First-principles data

Ti4C2SnP [P-6m2, no. 187]
functional: HSE06
density of states within about 0.2 eV of the Fermi level: 0.245 states/eV per atom

YPt3Ge [P4mm, no. 99]
functional: r2SCAN
density of states within about 0.2 eV of the Fermi level: 0.410 states/eV per atom
Drude plasma energy (mean over directions): 4.775 eV
Drude plasma energy (in the basal plane): 4.333 eV
Drude plasma energy (along c): 5.554 eV
resistivity times mean free path, ρλ (mean over directions): 14.52 10⁻¹⁶ Ω m²
resistivity times mean free path, ρλ (in the basal plane): 17.57 10⁻¹⁶ Ω m²

RhPdO2 [R-3m, no. 166], uniaxial strain ∥ [11-20]: -2%
functional: PBEsol
density of states within about 0.2 eV of the Fermi level: 0.165 states/eV per atom
mean Fermi velocity: 5.321 10⁵ m/s
energy relative to the unstrained cell: 1.952 meV/atom
uniaxial stress, positive in tension: -2.795 GPa

NbSi3CGe3 [Pmm2, no. 25]
functional: HSE06
density of states within about 0.2 eV of the Fermi level: 0.306 states/eV per atom

Ge5C3 [Cm, no. 8], +2% biaxial strain in (001), no Poisson relaxation
functional: PBEsol
density of states within about 0.2 eV of the Fermi level: 0.124 states/eV per atom

Sn2Cd3Se2Te3 [R3m, no. 160], same cell size and shape as Sn2Ge3Se2Te3
functional: optB88-vdW
density of states within about 0.2 eV of the Fermi level: 0.194 states/eV per atom

CdPdAu6 [I4/mmm, no. 139], at 2 GPa
functional: MS-B86bl
remark: doubtful
density of states within about 0.2 eV of the Fermi level: 0.305 states/eV per atom

Li2ZnAsS4 [I-42m]
functional: r2SCAN
remark: doubtful: the average over energy may be far from the value at the Fermi level itself, and can even change the other way
density of states within about 0.2 eV of the Fermi level: 0.375 states/eV per atom